Q: What does GGA-PBEsol give for ScAlCO (P6₃mc) (remark: without LO-TO splitting)?
A: The ω_max(Γ) is 806 1/cm.

Task: estimate the GGA-PBEsol result for Na2HgSiTe4 (I-42m) (remark: without LO-TO splitting).
Answer: ω_max(Γ) 366 1/cm

Task: estimate the GGA-PBEsol result for C-type Lu₂Si₂O₇ (+3% biaxial strain parallel to (100), zero out-of-plane strain) (remark: without LO-TO splitting).
Answer: ω_max(Γ) 1049 1/cm

Q: What does GGA-PBEsol give for Zr6Ta3Ir2Rh (Cmmm) (+1.5% biaxial strain in the (100) plane) (remark: without LO-TO splitting)?
A: The ω_max(Γ) is 211 1/cm.